Simulation summary

## bare TiN(100) slab, reaction Mo(PhEt)2 → Mo(PhEt)* + PhEt* (Mo(PhEt)2 = bis(ethylbenzene)molybdenum) at a full inhibitor layer of aniline (bound by aniline → C6H6N* + ½ H2; 4.5 per nm²), less one molecule per cell,, supercell area 1.78 nm², p_gas = 10 Pa
transition-state theory on rev-vdW-DF2//r²SCAN+rVV10 results
remark: not checked against measurements; a structure isn't fully relaxed; from a constrained structure, not a true saddle; the final products' energy is unknown; with estimated vibrations
log10 of net reaction events per site per second at 150 °C, disregarding competing reactions: -56.7
log10 of net reaction events per site per second at 250 °C, disregarding competing reactions: -46.2
log10 of net reaction events per site per second at 350 °C, disregarding competing reactions: -39.1

## Pd(110) + 1.2 Cl/nm² (adsorbed on the bare surface), 0.86 nm^2 surface supercell
r²SCAN+rVV10 results
remark: its electronic state is in doubt; r2SCAN+rVV10's magnetism here may be an artefact
number of cleaved back bonds in the supercell: 0.0

## near-interface N_O with added F in a-SiO2/a-InGaZnO4 (model 2), 3.5 Å into the a-InGaZnO4 from interface 1
HISS results
remark: one site in one model; shallow levels aren't counted; includes a wider rearrangement of the stack
q(EF = E_VBM), a-InGaZnO4: 4 e
most stable charge state when EF lies at the CBM of a-InGaZnO4: -2 e

## amorphous Ga-Zn oxide (Ga:Zn = 1:5), Zn atom (neighbours O at 1.90, 1.98 and 2.00 Å; nearest metal Ga at 2.68 Å; 1.94 Å from the defect) at an O vacancy (charge +1; the missing O was bonded to 1 Ga and 3 Zn; nearest metals Ga at 1.5 Å, Zn at 1.9 Å, Zn at 2.2 Å, Zn at 2.3 Å and Zn at 3.4 Å)
HSE06 on r²SCAN geometries results
remark: a learned potential made the glass; this form is never the stable one in HSE06
atomic s spin population ρs in the PAW sphere: 0.036 electrons
spin-up minus spin-down p occupancy of the atom's PAW sphere: 0.052 electrons
d component of the site-projected spin magnetisation (PAW sphere): 0.012 electrons

## elementary step SiHN(C(CH3)(NCH(CH3)2))(CH(CH3)2)* → SiH* + iPr-AMD* over Co(0001), iPr-amd: N,N'-diisopropylacetamidinate
harmonic transition-state theory on RPBE//rev-vdW-DF2 results
log10 k_fwd (s⁻¹) at 200 °C: 2.7
log10 k_fwd (s⁻¹) at 300 °C: 4.4
log10 k_fwd (s⁻¹) at 400 °C: 5.6
log10(k_rev/s⁻¹) at 300 °C, per site at unit coverages: 7.8

## (0001) surface of β-Si3N4 bearing 6.0 NH2 and 6.0 NH per square nanometer, band of the N-H stretch of hydrogen-bonded NH2 bonded to two Si (the higher in wavenumber of 2 such; one mode per cell) at the reacting site before the step N-MoF5* + NH3 → N-MoF4(NH2)* + HF (earlier: MoF6 binds at N-H and loses F as HF; one surface proton had also moved), supercell cross-section 1.5 nm²
r²SCAN+rVV10 results
average interatomic distance in the bonds that stretch: 1.044 Å
Cartesian interatomic force constant along the bond: 29.1 eV/Å²
H···N hydrogen bond distance: 1.80 Å

## Ta3N5 (Cmcm), Mo on Ta's site, on the 8f site with 6 N neighbours at a mean 2.09 Å
DD-RSH-CAM results
shortest Mo–N bond length, q = +1: 1.78 Å
molybdenum displacement from the lattice site in the +1 charge state: 0.13 Å
shortest Mo–N bond length, q = 0: 1.78 Å
molybdenum displacement from the lattice site in the 0 charge state: 0.11 Å
shortest Mo–N bond length, q = -1: 1.99 Å
molybdenum displacement from the lattice site in the -1 charge state: 0.07 Å

## m-HfO2, W interstitial, charge +3, spin 1/2, about C1 symmetry, nucleus: Hf with 7 O at 2.04 to 2.25 Å, 3.86 Å from the atom with the most spin
r²SCAN on HSE06 geometries results
Voronoi spin population of the atom: 0.003 electrons